formula	space group	method	remark	formation energy [eV/atom]
InBNSb	R3m	DFT-PBEsol	-	0.1
ordered Hf0.5Zr0.5SiO4	I-4m2	DFT (LDA)	-	-3.6
TaRuRhTi intermetallic	P4mm	DFT-r2SCAN	-	-0.6
RuRhAgCu intermetallic	F-43m	DFT (LDA)	doubtful	0.6